Calculated properties

DFT-LDA predicts that I substituting for Se in rock-salt PbSe (Fm-3m) (6.25% I) has a calculated gap between filled and empty levels of 0.000 eV.
DFT (PBE) gives Bi replacing Se in Te2Se (C2, No. 5) (1 out of 8) a calculated gap between filled and empty levels of 0.000 eV.
hybrid DFT (HSE06) gives C replacing N (site 5 of 5) in ScIn3AlN5 (R3m, No. 160) (1 out of 15) a calculated gap between filled and empty levels of 0.843 eV, a net spin moment of the cell of 1 μB and a largest spin moment on one atom of 0.376 μB.
DFT (PBEsol) gives C replacing N (3-fold site) in Sr6GaN5 (P63/mcm, No. 193) (1 out of 10) a calculated gap between filled and empty levels of 0.256 eV.
r2SCAN+rVV10 predicts that a neutral vacancy on the Se sublattice in TiSnS3Se (P3m1, No. 156) (24 atoms per supercell) has a calculated gap between filled and empty levels of 0.150 eV.
RPBE gives a neutral vacancy on the N sublattice (next to 4 In and 2 Y) in Y2InN3 (I4/mmm, No. 139) (30 atoms per supercell) a calculated gap between filled and empty levels of 0.000 eV.
hybrid DFT (HSE06) gives C replacing N in AgSrN (P42/mmc, No. 131) (1 out of 8) a calculated gap between filled and empty levels of 0.000 eV.
DFT (PBE) predicts that a neutral vacancy on the N sublattice (site 1 of 6) in InGaAl4N6 (P3m1, No. 156) (36 atoms per supercell) has a calculated gap between filled and empty levels of 0.000 eV.